Simulation summary

| compound | system | functional | remark | result |
|---|---|---|---|---|
| polar orthorhombic Hf₀.₅Zr₀.₅O₂(001) thin film (space group Pca2_1) with silicon-terminated CoSi₂(001) top and bottom electrodes shorted together | 8 cation planes thick, ordered alloy, fluorite-type CoSi2 strained to fit the film, abrupt single-domain model, polarization counted from cubic fluorite, with 1/2 O removed and 1/2 N added for each outermost cation at its top interface, polarized toward the top interface | PBEsol with a finer k-mesh on r2SCAN+rVV10 geometries | not checked against measurements; the electrode is strained by up to 5.1%; includes any change in the interface's reconstruction | energy change from the stoichiometric interface (relative to O2 and N2 at 0 K, uncorrected) 3.21 eV per O replaced |
| short-circuited TaN(111)/Pca2_1-Hf₀.₅Zr₀.₅O₂(001)/TaN(111) heterostructure with each electrode terminated by its Ta plane | 8 cation planes thick, ordered alloy, rock-salt TaN strained to fit the film, abrupt single-domain model, polarization counted from cubic fluorite, with 1/2 O removed and 1/2 F added for each outermost cation at its top interface, polarized toward the top interface | LDA on r2SCAN+rVV10 geometries | not checked against measurements; an electrode reconstructed; an electrode reconstructed in the reference capacitor; includes any change in the interface's reconstruction | energy change from the stoichiometric interface (relative to O2 and F2 at 0 K, uncorrected) 0.39 eV per O replaced |